First-principles data

When an ordered alloy formed by replacing 1 out of every 6 Ga atoms with Sc in GaN (P6_3mc) (wurtzite, charge-neutral Ga5ScN6 supercell, space group P31m, (10-10)[-12-10] shear, other stress components relaxed) is calculated with DFT-r2SCAN, the distance between the Ga-N neighbours that the load stretches most (at 31.5% shear strain) is 2.074 Å.
We ran DFT-r2SCAN on an ordered alloy formed by replacing 1 out of every 8 As atoms with N in GaAs (F-43m) (electrically neutral F-43m cell of Ga8As7N, tensile test along [111], fully relaxed apart from the imposed strain) and found that its distance between the Ga-N neighbours that the load stretches most (at 6.2% tensile strain) is 2.405 Å.